First-principles data

## slab model of the orthorhombic Pca21 Hf0.5Zr0.5O2 (110) surface (free-standing, 4 cation layers), P_s along c, interleaved Hf and Zr atomic layers, nothing adsorbed
r²SCAN+rVV10 results
remark: not checked against measurements; the k-mesh can miss a band edge
energy from the valence band maximum to the vacuum level (average of both surfaces): 6.01 eV
mean electron affinity of the two faces: 1.90 eV
computed E_gap (counting any surface states): 4.12 eV

## a free-standing (110) film of 6 cation layers cut from tetragonal (P42/nmc) HfO2, indexed on a 3.6 × 3.6 × 5.2 Å cell, 2×1 cell, bare, held to its symmetry
HSE06 on r²SCAN+rVV10 geometries results
remark: this method missed its lab check; keeps its phase only while its symmetry is held; the k-mesh can miss a band edge
ionization energy (IE) from the bulk VBM to the mean vacuum level of the two faces: 9.04 eV